| formula | case | method | remark | shortest bond length In-C [Å] | longest bond length In-C [Å] | shortest bond length In-O (to the surface) [Å] | longest bond length In-O (to the surface) [Å] | height above the adsorbate-free surface's top heavy atom [Å] |
|---|---|---|---|---|---|---|---|---|
| hydroxylated wz-ZnO(0001) (5.6 μ-OH nm⁻²) | In atom (in C2H6In; bonded to 2 C, and to 2 O of the surface) of the adsorbed product of the step O-H* + InMe3 → O-InMe2* + CH4, at a coverage of 0.92/nm² | r²SCAN+rVV10 | the slab has an unscreened polarization field; the product may have lower forms | 2.16 | 2.17 | 2.12 | 2.18 | 1.6 |